| compound | system | method | remark | result |
|---|---|---|---|---|
| Ti(N(CH3)2)2(NH3)Cl2 adsorbed on N/Ti-terminated TiN(100) | - | rev-vdW-DF2 | - | d(Ti_ads–N_surf), shortest 2.02 Å; shortest bond between an Ti atom of the adsorbate and an Ti atom of the surface 2.98 Å; d(N_ads–Ti_surf), shortest 2.20 Å; d(Cl_ads–Ti_surf), shortest 2.51 Å; longest titanium-nitrogen bond length in the adsorbate 2.30 Å; r(C–N) within the adsorbate 1.47 Å |
| w-AlN:Sc with Sc at 27.1% of cation sites | (0001)-oriented film at 0% biaxial strain, single Al35Sc13N48 special quasirandom structure, lowest unconstrained polarization-switching path found for 48 formula units | LDA | not checked against measurements | energy barrier to polarisation reversal, ΔEb 74.7 meV per formula unit |
| the gas-phase dissociative electron attachment e⁻ + LaCl2(OiPr) → LaCl(OiPr)⁻ + Cl | - | ωB97M-V//ωB97X-D3(BJ) | not checked against measurements | thermodynamic threshold energy at 0 K 4.45 eV |
| bare Rh(111) | C atom (bonded to 3 H and C) of intact adsorbed EtOH, coverage 1.01 per nm² | RPBE ΔSCF on r2SCAN+rVV10 geometries | - | C 1s binding energy (referenced to the Fermi level, calibrated to one measured line) 284.62 eV |
| hafnium-doped P6₃mc ZnO with 2.08% substitution on the zinc sublattice (8.8×10²⁰ dopant atoms/cm³) | regularly spaced neutral dopants, constrained to the pristine r2SCAN cell, no SO coupling | r2SCAN | not checked against measurements | number of conduction-band electrons per donor 2 |
| gaseous MoCl3(PMe3)2⁺ | triplet, cation of: trichlorobis(trimethylphosphine)molybdenum | ωB97M-V//ωB97X-D3(BJ) | the singlet is spin-contaminated, so the true gap is probably about twice this | S–T gap E_singlet − E_triplet (without ZPVE) 0.36 eV |
| clean C54-TiSi2(001) | reaction [C2H3O2]* + Ru(tmm)(CO)3 → [C2H3O2]Ru(tmm)(CO)2* + CO (Ru(tmm)(CO)3 = tricarbonyl(trimethylenemethane)ruthenium) at a full inhibitor layer of acetic acid (bound by AcOH → C2H3O2* + H*; 3.2 per nm²), less one molecule per cell,, 1.57 nm² periodic slab model | optB88-vdW//r2SCAN+rVV10 | not checked against measurements; an unconfirmed saddle; its electronic state is in doubt; the slab has a lower form | energy barrier with respect to the adsorbed state 1.18 eV |
| gas-phase dissociation Htfac⁻ → CF3C(OH)CHC(O)CH2 + H⁻ | parent molecule: trifluoroacetylacetone (enol) | ωB97M-V//ωB97X-D3(BJ) | not checked against measurements | dissociation energy (T = 0 K) 4.09 eV |